Na6BiAs (P-6m2) was studied in HSE06, where its cell volume per atom equals 27.8 Å^3/atom.